crystal	space group	system	lab value	functional	remark	result
InTe	Pm-3m, no. 221	-	-	revPBE	-	mean Fermi velocity ⟨vF⟩ 7.949 10⁵ m/s
L12 Au3Pd	-	-	-	r²SCAN	-	mean Fermi velocity ⟨vF⟩ 9.069 10⁵ m/s; Hill shear modulus 25.07 GPa; Young's modulus (Voigt–Reuss–Hill average) 71.46 GPa; elastic stiffness coefficient c11 179.4 GPa; elastic stiffness coefficient c12 150.0 GPa; elastic stiffness coefficient c44 35.84 GPa
L12 Pd3Au	-	(110) in-plane biaxial strain of -2%	-	PBEsol	doubtful	mean Fermi velocity ⟨vF⟩ 2.630 10⁵ m/s
RbLiAu2	P4/mmm	at 2 GPa	-	PBEsol	doubtful	mean Fermi velocity ⟨vF⟩ 6.035 10⁵ m/s
CdPbSb2	P-4m2, no. 115	at 2 GPa	-	PBE	-	mean Fermi velocity ⟨vF⟩ 4.603 10⁵ m/s
HfN	P63/mmc	-	-	PBE	doubtful	mean Fermi velocity ⟨vF⟩ 4.966 10⁵ m/s
hcp Al	-	-	-	LDA	doubtful	mean Fermi velocity ⟨vF⟩ 14.63 10⁵ m/s
PtPbSeTe	P4/mmm, no. 123	-	-	LDA	doubtful	mean Fermi velocity ⟨vF⟩ 9.182 10⁵ m/s
B2 CoAl	Pm-3m	at 2.5 GPa	-	r²SCAN	doubtful	mean Fermi velocity ⟨vF⟩ 3.028 10⁵ m/s
MnPtNi	P3m1, no. 156	-	-	PBEsol	not the ground state	mean Fermi velocity ⟨vF⟩ 3.031 10⁵ m/s; DOS spin polarization near EF -9.19 %; largest on-site spin moment 3.364 Bohr magnetons; Drude ħω_p (rms average over x, y and z) 5.644 eV; ab-plane unscreened plasma frequency 5.965 eV; bare c-axis plasma frequency ωp,c 4.939 eV
4H-Ag	P63/mmc, no. 194	-	-	r²SCAN	doubtful	mean Fermi velocity ⟨vF⟩ 14.15 10⁵ m/s
MnFeTe2	P-3m1, no. 164	-	-	RPBE	-	mean Fermi velocity ⟨vF⟩ 1.853 10⁵ m/s; largest on-site spin moment 4.228 Bohr magnetons
MnTe	P63/mmc	-	MnTe (NiAs type, P63/mmc): ordered moment 5 μB (for Mn)	LDA	-	mean Fermi velocity ⟨vF⟩ 2.803 10⁵ m/s; DOS spin polarization near EF -25.82 %; largest on-site spin moment 1.813 Bohr magnetons
NiCu	Pm-3m, no. 221	-	-	PBEsol	-	mean Fermi velocity ⟨vF⟩ 2.166 10⁵ m/s; largest on-site spin moment 0.197 Bohr magnetons; relative energy E_rel (reference: P4/nmm structure) 72.47 meV/atom
Pt2SbAs	P-6m2, no. 187	(0001) in-plane biaxial strain of +2%	-	PBE	-	mean Fermi velocity ⟨vF⟩ 7.337 10⁵ m/s
TlGaTe2	R-3m, no. 166	-	-	r²SCAN	doubtful	mean Fermi velocity ⟨vF⟩ 6.855 10⁵ m/s
body-centered cubic Au	-	-	-	AM05	-	mean Fermi velocity ⟨vF⟩ 14.22 10⁵ m/s
RuPt2Ni	P4/mmm, no. 123	[110] axis strained uniaxially by -2.4%	-	PBEsol	doubtful	mean Fermi velocity ⟨vF⟩ 2.800 10⁵ m/s
hcp Re	P63/mmc, no. 194	[1-100] axis strained uniaxially by +1.6%	-	PBEsol	doubtful	mean Fermi velocity ⟨vF⟩ 4.896 10⁵ m/s
B1 CeSb	-	(001) in-plane biaxial strain of -2%	unstrained CeSb (NaCl structure, Fm-3m): ordered moment 2.06 μB (for Ce)	LDA	-	mean Fermi velocity ⟨vF⟩ 0.508 10⁵ m/s; largest on-site spin moment 1.073 Bohr magnetons
AgCuAl2	P4mm, no. 99	fixed AgCuIn2 cell	-	PBE+SOC	doubtful	mean Fermi velocity ⟨vF⟩ 9.183 10⁵ m/s
GdScTe2	R-3m, no. 166	[1-100] axis strained uniaxially by -0.8%	-	PBEsol	-	mean Fermi velocity ⟨vF⟩ 2.993 10⁵ m/s; largest on-site spin moment 6.678 Bohr magnetons; E_strain 0.214 meV/atom; uniaxial stress σ (positive in tension) -0.325 GPa
SiGe	P63/mmc, no. 194	-	-	LDA	-	mean Fermi velocity ⟨vF⟩ 11.91 10⁵ m/s; relative energy E_rel (reference: Imm2 structure) 330.2 meV/atom
AuCu3-type ScIn3	Pm-3m, no. 221	-	-	PBE	doubtful	mean Fermi velocity ⟨vF⟩ 5.728 10⁵ m/s
B2 RuAl	-	-	-	vdW-DF-cx	doubtful	mean Fermi velocity ⟨vF⟩ 5.523 10⁵ m/s
In2TeS	P4/mmm, no. 123	-	-	r²SCAN	doubtful	mean Fermi velocity ⟨vF⟩ 7.146 10⁵ m/s
B2 AlRh	Pm-3m, no. 221	fixed MnRh cell	-	PBEsol	doubtful	mean Fermi velocity ⟨vF⟩ 5.031 10⁵ m/s
VTe2	P-3m1, no. 164	-	-	r²SCAN+rVV10	-	mean Fermi velocity ⟨vF⟩ 2.163 10⁵ m/s; largest on-site spin moment 1.596 Bohr magnetons
MnCoIn2	Fm-3m, no. 225	at 3 GPa	-	PBE	-	mean Fermi velocity ⟨vF⟩ 4.850 10⁵ m/s; largest on-site spin moment 3.453 Bohr magnetons
CoAgZn2	P4/mmm, no. 123	(001) in-plane biaxial strain of +0.5%	-	PBE	-	mean Fermi velocity ⟨vF⟩ 4.908 10⁵ m/s
Ti3Hg	Pm-3m	-	-	r²SCAN	doubtful	mean Fermi velocity ⟨vF⟩ 2.476 10⁵ m/s
CoCuAl2	P-6m2, no. 187	-	-	PBEsol	doubtful	mean Fermi velocity ⟨vF⟩ 4.130 10⁵ m/s